Simulation summary

DFT-r2SCAN predicts that BaMg2Ge2O7 (space group C2/c) (no spin) has a volume of 14 Å³/atom.